Computed values

Q: What does r²SCAN+rVV10 give for (ClO2)SbF6 [#13]?
A: The Cl–O nearest-neighbor distance is 1.41 angstrom and the Sb–F nearest-neighbor distance is 1.88 angstrom.

Q: What does r2SCAN give for titanium palladium phosphide (Ti2Pd8P) [#71]?
A: The Pd–P nearest-neighbor distance is 2.26 angstrom, the shortest Pd–Pd distance is 2.68 angstrom and the Ti–Pd nearest-neighbor distance is 2.72 angstrom.

Q: What does r²SCAN+rVV10 give for C13H14N2O3S [#2]?
A: The C–S nearest-neighbor distance is 1.69 angstrom.

Q: What does r2SCAN give for SrCe2Se2F4 [#139]?
A: The Sr–F nearest-neighbor distance is 2.49 angstrom, the Ce–F nearest-neighbor distance is 2.60 angstrom and the Ce–Se nearest-neighbor distance is 3.04 angstrom.

Q: What does r2SCAN give for strontium iridium indium nitride (Sr2IrInN) [#123]?
A: The Ir–N nearest-neighbor distance is 1.89 angstrom, the Sr–N nearest-neighbor distance is 2.79 angstrom and the Sr–In nearest-neighbor distance is 3.37 angstrom.

Task: estimate the r2SCAN result for intermetallic CeRuSn [#12].
Answer: Ce–Ru nearest-neighbor distance 2.26 angstrom and Ru–Sn nearest-neighbor distance 2.71 angstrom

Q: What does r²SCAN+rVV10 give for strontium yttrium silver selenide (Sr2YAgSe4) [#10]?
A: The Y–Se nearest-neighbor distance is 2.87 angstrom, the Ag–Se nearest-neighbor distance is 2.93 angstrom and the Sr–Se nearest-neighbor distance is 3.03 angstrom.

Task: estimate the r2SCAN result for TiMnIrAl [I-4m2].
Answer: Mn–Al nearest-neighbor distance 2.66 angstrom, Ti–Ir nearest-neighbor distance 2.66 angstrom and Ti–Mn nearest-neighbor distance 2.66 angstrom